First-principles data

harmonic transition-state theory on RPBE//rev-vdW-DF2 predicts that the reaction Si2H6* → SiH3SiH2* + H* on Mo(110) precovered with 2.3 acac per nm² (1.75 nm² cell, acac: acetylacetonate) (remark: the layer has a lower arrangement that the search missed; further bonds break past the saddle) has a log10 of the probability of reaction per impinging gas molecule at 300 °C, provided the layer does not block it of -2.8.
PBEsol on rescaled r2SCAN geometries gives an additional O atom in a-Cu50Zr50 (one supercell, lowest-energy site, neighbors Zr 2.19, Zr 2.23, Zr 2.27, Zr 2.30, Zr 2.41, Zr 2.46 Å, no zero-point energy) (remark: not checked against measurements; a learned potential made the glass) a solution energy per atom at the energetically most favourable site, relative to spin-triplet O2(g) of -5.70 eV.
DFT-PBEsol gives Hf on Fe's site in bcc Fe (space group Im-3m) a local magnetic moment on the solute atom of -0.2 μ_B and a difference in total spin moment between the defective and perfect supercells, M(defect) − M(perfect) of -3.7 μ_B.
LAK on r2SCAN geometries predicts that an O atom (bonded to 3 Ga; 2.72 Å from the defect) at an O vacancy holding one H (charge +1; as H on metal; the missing O was bonded to 3 Ga; nearest metals Ga at 1.8 Å, Ga at 1.9 Å, Ga at 2.2 Å, Ga at 3.6 Å and Ga at 3.8 Å) in amorphous In-Ga-O with In:Ga = 1:5 (remark: such values missed their lab check; a learned potential made the glass) has a nuclear quadrupole coupling constant C_Q of ¹⁷O of 4.36 MHz.
ωB97M-V/C-PCM//B3LYP-D4 gives the aqueous cleavage of the Al-N bond of Al(NH2)2(NH3)-NHAl(NH2)2(NH3) (a cluster model of AlN) by acid hydrolysis with H3O⁺ (3 further explicit waters, etchant at 1 mol/L, hydrolysis) (remark: this method missed its lab check; the metal has fewer neighbors than in many solids, so may react far more easily than its film; the metal may hold too few waters; ωB97M-V's barriers on metals are below measured ones; forms with a further bridge, which can be much lower, were left out) a ΔG‡(25 °C, largest rise from reactants or any earlier minimum) of 50.3 kJ mol⁻¹ and a base-10 logarithm of the per-bond Eyring rate in s⁻¹ at 25 °C and an etchant concentration of 1 mol L⁻¹ of 4.0.
rev-vdW-DF2 predicts that atomic H on the Al-terminated γ-TiAl(110) surface (indices of the four-atom cell, the most weakly bound atom of an adsorbed layer of 10.2 H atoms/nm² (7 per cell), with the others left on the surface, most stable site) has a H z-coordinate relative to the top atoms of the clean slab (positive towards vacuum) of 2.03 Å, a closest hydrogen–aluminum contact distance of 1.61 Å, a distance from H to its nearest H neighbor in the adlayer of 2.71 Å and a H Bader charge of -0.69 e.
r2SCAN-D4/SMD//B3LYP-D4 gives aqueous Si–Br bond breaking by H2O with H3PO4 as promoter in Si(SiH3)3–Br (cluster model for Si following halogen-based etching) (associative pathway, 3 additional explicit waters, etchant concentration 1 mol/L) (remark: this method missed its lab check; another of the molecules may react from a side branch more easily; rough, as its top isn't a saddle) a ΔG‡(25 °C, largest rise from reactants or any earlier minimum) of 36.8 kJ mol⁻¹ and a base-10 logarithm of the per-bond Eyring rate in s⁻¹ at 25 °C and an etchant concentration of 1 mol L⁻¹ of 6.3.
DFT (r2SCAN) gives Hf on Al's site next to a vacancy of O in rhombohedral LaAlO3 (space group R-3c) (in its lowest form at each charge) (remark: rough, as the host's stress is far from linear; the supercell may bias an open shell's anisotropy; not checked against measurements) a lowest principal value of the force dipole tensor at defect charge q = 0 (positive when it dilates the crystal) of 12.2 eV, a P2 (q = 0), elastic dipole tensor eigenvalue with P1 ≤ P2 ≤ P3 (positive for expansion) of 14.4 eV and a largest eigenvalue of the defect force-dipole tensor at charge 0 (positive when the defect expands the lattice) of 19.5 eV.